First-principles data

Task: estimate the DFT (LDA) result for YSc2AlN4 (Pmmm).
Answer: lattice constant a 3.113 Å, lattice constant b 4.559 Å and lattice constant c 6.248 Å

Q: What does DFT-HSE06 give for AlBAs2(11-20) surface (R3m) (3.7 Å film)?
A: The theoretical band gap is 2.22 eV.

Q: What does PBE+D3(BJ) give for a free-standing 2D crystal of ordered Hf0.5Zr0.5PCl (Pm) (2 layers) (remark: doubtful)?
A: The ionization energy is 6.57 eV.

Q: What does AM05 give for a Sb_Se center in MnSe (C2/m) (under +2% of biaxial strain in the (11-20) plane, 1 in 18) (remark: doubtful)?
A: The net spin moment of the cell is 0.001 μB and the largest spin moment on one atom is 4.086 μB.

Task: estimate the r2SCAN+rVV10 result for La2ScFeO6(11-20) surface (P-6m2) (7.6 Å film) (remark: not the ground state).
Answer: electron affinity 2.78 eV

Q: What does DFT-PBEsol give for ordered Sn0.5Ge0.25Si0.25O2 (P2)?
A: The lattice constant a is 4.518 Å, the lattice constant b is 5.458 Å and the lattice constant c is 4.921 Å.

Q: What does DFT-PBEsol give for LuF3(0001) surface (P-3c1) (6.8 Å film)?
A: The electron affinity is 2.08 eV.

Task: estimate the DFT-r2SCAN result for ordered PdSe0.25S1.75 (R3).
Answer: theoretical band gap 0.00 eV

Task: estimate the vdW-DF-cx result for CuAl2S4 (R3m).
Answer: density of states within about 0.2 eV of the Fermi level 0.258 states/eV per atom

Task: estimate the RPBE result for Fe2Co3Pt3 (P-4m2).
Answer: density of states within about 0.4 eV of the Fermi level 0.874 states/eV per atom, spin polarisation near the Fermi level -41.80 % and largest spin moment on one atom 2.953 μB

Task: estimate the DFT-PBEsol result for a neutral N_i center in GaAlNP (P3m1) (36-atom cell).
Answer: largest shift of a host atom 1.236 Å

Q: What does DFT-PBEsol give for a Hg_Al center (site 1 of 2) in Li9Al4 (P-1) (1 in 8)?
A: The density of states within about 0.4 eV of the Fermi level is 0.289 states/eV per atom.